Calculated properties

Within LDA+U, HfZrTi₂O₈ [No. 6] is found to have a formation energy referenced to the P21/m phases of ZrTiO₄ and HfTiO₄ of -0.016 meV/atom.